Calculations on Ca5Au2Ge (I4/mcm) with r²SCAN yield an interband contribution to ε2 at 3 eV of 5.5 and an interband contribution to ε2 at 5 eV of 5.2. Calculations on VRhSn (F-43m) with r2SCAN shifted to the HSE06 gap yield an optical absorption coefficient for vertical transitions at a wavelength of 589 nm of 88 per μm and a maximum theoretical PV efficiency for a 0.5-micrometer-thick absorber (direct absorption only) of 21.3 %. With r²SCAN, we obtain for La2Co2Al (Cmmm) an intraband plasma frequency of 2.85 eV, a root-mean-square Fermi velocity of 3.76 ×10⁵ m/s, a ρ0λ product of 23.8 ×10⁻¹⁶ Ω m², a minimum plasma energy ħω_p of 2.19 eV, a largest principal plasma frequency of 3.17 eV and a best-axis ρλ of 19.7 ×10⁻¹⁶ Ω m². With r²SCAN, we obtain for SrAg3Zn2 (Cmcm) an abs(CQ) for Zn of 4.41 MHz and a maximum zinc nuclear quadrupole resonance (NQR) frequency of 1.18 MHz. Calculations on manganese(IV) selenite (Mn(SeO3)2) (P21/c) with r2SCAN+U yield a mean Mn spin moment together with the spin it induces in its surroundings of 3 Bohr magnetons. Calculations on FrNd(SO4)2 (P-3) with r²SCAN yield a hole eff. mass (ab plane) of 7.8 mₑ and a hole effective mass along the c axis of 14 mₑ. Calculations on Sn2Te2Se (R-3m) with r2SCAN+rVV10 yield a Sn 5s orbital occupancy per atom of 1.6, a centroid of the occupied Sn 5s PDOS (EF = 0) of -6.91 eV, a Sn 5p orbital occupancy per atom of 2.1, a Te 5s orbital occupancy per atom of 1.8, a centroid of the occupied Te 5s PDOS (EF = 0) of -11.20 eV and a Te 5p orbital occupancy per atom of 4.2. Calculations on CaFe2AsN (Cmcm) with HSE06 yield a theoretical electronic band gap of 0.00 eV. With r2SCAN+U, we obtain for CrSb(PO4)2 (P21/m) an elastic constant C44 of 46.2 GPa, an elastic constant C55 of 26.2 GPa, an elastic constant C66 of 39.1 GPa, an elastic constant C15 of -16.2 GPa, an elastic constant C25 of 16.1 GPa and an elastic constant C35 of -18.3 GPa. With r²SCAN, we obtain for Sc4MgPt5 (P4/mmm) an EFG Vzz (Mg) of 0.11 ×10²¹ V/m², a (Vxx − Vyy)/Vzz at the Mg site of 0.00, an abs(CQ) for Mg of 0.514 MHz and a maximum magnesium nuclear quadrupole resonance (NQR) frequency of 0.154 MHz. With r2SCAN+U+rVV10, we obtain for CsCa3Cu4Cl12 (R32) a g(EF) of 0.66 per eV per atom. With r2SCAN+rVV10 shifted to the HSE06 gap, we obtain for C20H20N6NiO10 (P-1) an index of refraction at 29° to the b-axis for a wavelength of 589 nm of 1.61, a n(589 nm) at 42° from c of 1.88 and a n(589 nm) at 50° from c of 2.01. With r²SCAN, we obtain for Y8Ge5P (I-4) a Re(ε) at 633 nm of 4.6 and an imaginary part of the dielectric function at 633 nm of 15. With r²SCAN, we obtain for Ba2PdCu3Sb4 (P-4m2) an interband contribution to ε2 at 0.5 eV of 75, an interband contribution to ε2 at 0.75 eV of 47, an interband contribution to ε2 at 1 eV of 19, an interband contribution to ε2 at 1.25 eV of 7.5, an interband contribution to ε2 at 1.5 eV of 7.2 and an interband contribution to ε2 at 2 eV of 6.4. With r2SCAN+rVV10, we obtain for Sr3SbCl3 (Pm-3m) an average electron effective mass of 0.53 mₑ. Calculations on Sc5AlSn3 (P63/mcm) with r²SCAN yield a volume per atom of 22.1 A^3/atom.